Computed values

[r²SCAN on HSE06 geometries] 4H-CSi, defect pair of a vanadium-for-Si substitution and a C monovacancy, 4H polytype, charge -2, spin 1/2, on the hexagonal site of C and the quasi-cubic site of Si, about Cs symmetry, nucleus: C with 3 Si at 1.84 to 1.85 Å and 1 V at 2.12 Å, 2.12 Å from the atom with the most spin, mean of 2 alike (remark: in a test radical the isotropic part was over 25% off the all-electron value): isotropic ¹³C hyperfine coupling constant = -8.44 MHz, dipolar part of the ¹³C hyperfine interaction, (A∥ − A_iso)/2 = 1.20 MHz
[DD-PBE0 on HSE06 geometries] C (Fd-3m), Mn on C's site, charge 0, spin 1/2, about D2d symmetry, nucleus: C with 4 C at 1.54 to 1.55 Å, 2.96 Å from the atom with the most spin, mean of 8 alike: isotropic ¹³C hyperfine coupling constant = -1.23 MHz, dipolar part of the ¹³C hyperfine interaction, (A∥ − A_iso)/2 = 0.81 MHz, ∫(ρ↑ − ρ↓) dV over the atom's Voronoi cell = -0.001 electrons